Calculated properties

GeSi8C9 (P3m1) | r2SCAN+rVV10 | magnetization M: 0.00 μ_B/atom
CoNi2 (Immm), (015) surface | r2SCAN | E_vac − EF: 4.71 eV